DFT results

Formula & Case & Method & Remark & ¹⁷O NMR quadrupolar coupling parameter C_Q [MHz] \\
\hline
low-density non-crystalline InGaZnO4 (mass density 4.75 g/cm³) & O atom (bonded to 1 In and 2 Zn; 3.92 Å from the defect) at an O vacancy holding two H (charge +2; as one H on metal and a hydroxyl; the missing O was bonded to 2 In and 1 Ga; nearest metals Ga at 1.7 Å, In at 2.0 Å, In at 2.3 Å, In at 3.6 Å and Zn at 4.6 Å) & LAK on r2SCAN geometries & such values missed their lab check; a learned potential made the glass & 4.22 \\